Computed values

- SrAg₂GaSn [I4mm], point defect Cu(Ag), site fraction 1/10: r²SCAN lattice constant a 4.643 Å, lattice constant c 10.83 Å, mean distance from the doped site to its 4 nearest neighbours 2.551 Å, change in volume per atom -1.276 %
- CrMn₃S₆ [R3̄], point defect Ti(Mn) (site 2 of 2), site fraction 1/9: PET-OMat-S (machine-learned potential) substitution energy -2.00 eV
- K2AgCoH6 [P-3m1]: HSE electron effective mass 0.70 electron masses
- HgZnS₂, (100) surface slab, ~10 Å thick, indexed on the ordered crystal's axes, outermost S replaced by Te: r2SCAN-L ionization energy 5.44 eV